Calculated properties

Co1 Ni2 Zn1 (101̄0) surface [R3̄m], 3.6 Å film by DFT (PBEsol) → net moment 0.66 μB per atom
Au1 Co1 La6 Rh2 [R3], Ir-on-Rh substitution (next to 1 Au and 6 La), 1 in 8 by r2SCAN+SOC (remark: doubtful: it includes the strain energy of another functional's geometry) → substitution energy -0.10 eV
Al2 Cu1 Pt3 [P4/mmm] by DFT (PBEsol) → density of states within about 0.4 eV of the Fermi level 0.309 states/eV per atom
Ru2Ni3Al5 [Cmmm], (100) surface, 4.1 Å film by r2SCAN meta-GGA → mean distance to the nearest neighbour 2.489 Å, distance between the film's outermost nuclei 2.166 Å, shortest distance between two atoms 2.459 Å
SrCa2ZnN [Pmmm], Ba substituting for Sr, 1 in 6 by HSE06 hybrid DFT → substitution energy 0.33 eV
Sr2AgPdNi8 [P-6m2] by WC → calculated band gap 0.00 eV
Sc2MnC2 [C2/m] by DFT (PBEsol) → lowest optical phonon at the zone centre (negative if imaginary) 168.1 cm⁻¹
Se10 Sn3 Ti2 [P1̄], Ge-on-Sn substitution (site 2 of 2), 1 in 6 by r2SCAN+D3(BJ) → density of states within about 0.4 eV of the Fermi level 0.266 states/eV per atom